Crystal & Symmetry & Theory & Excess enthalpy over a mechanical mixture of P1 SnPbGe₂Si₈ and P1 SnPbC₂Si₈ [meV atom⁻¹] \\
\hline
SnPbGeCSi8 & P1 & HSE06 & 22.14 \\